Formula, Symmetry, System, Theory, Remark, Result
BaMg₂PtAu, #107, -, r²SCAN, -, "average DOS within approximately ±0.2 eV of the Fermi level 0.404 states/eV per atom; ħω_p (directional average) 4.747 eV; free-carrier plasma energy in the ab plane 4.412 eV; ωp ∥ c 5.356 eV; ⟨ρλ⟩ (orientational average) 16.43 10⁻¹⁶ Ω m²; bulk resistivity × MFP, basal plane 17.78 10⁻¹⁶ Ω m²"
CoPdAg₂In, #156, +0.8% (0001) biaxial strain, r2SCAN+rVV10, -, average DOS within approximately ±0.2 eV of the Fermi level 0.494 states/eV per atom; electron spin polarization in an energy window around EF -25.95 %; maximum local spin moment 2.094 μ_B; total energy per atom referenced to zero strain 1.249 meV per atom; ⟨σ∥⟩ (tension positive) 1.369 GPa
Sc₃AlSi₂, #71, -, PBEsol, -, average DOS within approximately ±0.2 eV of the Fermi level 0.587 states/eV per atom; Voigt–Reuss–Hill shear modulus 65.06 GPa; Hill-averaged Young's modulus 159.7 GPa; Poisson's ratio (Voigt–Reuss–Hill average) 0.227; polycrystalline longitudinal sound velocity 7.482 km/s; polycrystalline transverse sound velocity 4.444 km/s
CaPdCu, #74, -, PBEsol, -, average DOS within approximately ±0.2 eV of the Fermi level 0.300 states/eV per atom; Voigt–Reuss–Hill shear modulus 40.12 GPa; Hill-averaged Young's modulus 105.3 GPa; ħω_p (directional average) 4.321 eV; ⟨ρλ⟩ (orientational average) 17.79 10⁻¹⁶ Ω m²; Poisson's ratio (Voigt–Reuss–Hill average) 0.313
V₄Pd, #69, -, HSE03, -, average DOS within approximately ±0.2 eV of the Fermi level 0.806 states/eV per atom
ScPd2Mg2, P-3m1, on the lattice of ScPd2In2, SCAN+rVV10, -, average DOS within approximately ±0.2 eV of the Fermi level 0.533 states/eV per atom
V₃C₂N, #71, +0.5% (001) biaxial strain, r²SCAN, -, average DOS within approximately ±0.2 eV of the Fermi level 0.618 states/eV per atom; total energy per atom referenced to zero strain 0.895 meV per atom; ⟨σ∥⟩ (tension positive) 3.293 GPa
Zr₃N₂, #166, "+2.4% [11̄00] uniaxial strain, lateral dimensions fixed", OFR2, -, average DOS within approximately ±0.2 eV of the Fermi level 0.485 states/eV per atom
PtGaF₆, #12, -, rVV10, "doubtful: the average over energy may be far from the value at the Fermi level itself, and can even change the other way", average DOS within approximately ±0.2 eV of the Fermi level 0.671 states/eV per atom
ordered Sn₂.₅Si₀.₅C, #160, -, r²SCAN, -, average DOS within approximately ±0.2 eV of the Fermi level 0.189 states/eV per atom
full-Heusler YPd₂Sn, -, at 10 GPa, r2SCAN+SOC, -, average DOS within approximately ±0.2 eV of the Fermi level 0.459 states/eV per atom; average vF 5.217 10⁵ m/s
SrTaN₂, #166, constrained to the CaTaN₂ lattice, HSE06, -, average DOS within approximately ±0.2 eV of the Fermi level 0.258 states/eV per atom; average vF 7.120 10⁵ m/s